First-principles data

formula	case	theory	remark	in-plane surface stress τ in the direction of the 7.11 Å cell vector (positive in tension) [N/m]	surface stress τ transverse to the 7.11 Å unit-cell edge (τ > 0 tensile) [N/m]	magnitude of the surface stress f<sub>xy</sub> (x along the 7.11 Å cell edge) [N/m]
unsupported 5-cation-layer (111) slab cleaved from ferroelectric o-HfO<sub>2</sub> (Pca21)	P ∥ c, 2 H<sub>2</sub>O(ads) per face and 1 H⁺ transferred (+ face → − face) per 45 Å² cell	r2SCAN+rVV10	not checked against measurements	3.13	2.39	0.45